DFT results

Crystal, Symmetry, Theory, Result
K6H2ICl3, C2/m, HSE, calculated least direct gap 4.78 eV; calculated band gap with spin-orbit coupling 4.69 eV; calculated least direct gap with spin-orbit coupling 4.77 eV
U2AgRb2S6, C2/m, HSE, calculated least direct gap 0.53 eV